PBE predicts that Cd8Ni3Ir3 in C2/m has a density of electronic states g(E) within roughly 0.4 eV on either side of the Fermi level of 0.760 states/eV per atom.
r²SCAN+rVV10 predicts that Mo2WTaS8 in Imm2 has a density of electronic states g(E) within roughly 0.4 eV on either side of the Fermi level of 0.199 states/eV per atom.
r²SCAN+rVV10 predicts that NbMoN2 in P3m1 (at a pressure of 10 GPa) has a density of electronic states g(E) within roughly 0.4 eV on either side of the Fermi level of 0.541 states/eV per atom.
r2SCAN predicts that ditungsten carbide in Pbcn has a density of electronic states g(E) within roughly 0.4 eV on either side of the Fermi level of 0.460 states/eV per atom and a structural energy difference relative to the P-31m form of -15.92 meV atom⁻¹.
r2SCAN gives Pt2PdTe3 in Cmc21 (+2% biaxial strain parallel to (001)) a density of electronic states g(E) within roughly 0.4 eV on either side of the Fermi level of 0.554 states/eV per atom.
rev-vdW-DF2 gives V3Na2S6Te in P-62m (applied [0001]–[1-100] shear of +2.25%) a density of electronic states g(E) within roughly 0.4 eV on either side of the Fermi level of 0.428 states/eV per atom.
RPBE gives SnCr3O8 in C2/m (at a pressure of 9 GPa) a density of electronic states g(E) within roughly 0.4 eV on either side of the Fermi level of 0.283 states/eV per atom, a spin polarization P close to the Fermi level of 99.68 % and a largest local spin magnetic moment μ_spin of 1.980 Bohr magnetons.
LDA predicts that LiNa5Se6 in Amm2 (remark: doubtful) has a density of electronic states g(E) within roughly 0.4 eV on either side of the Fermi level of 0.364 states/eV per atom.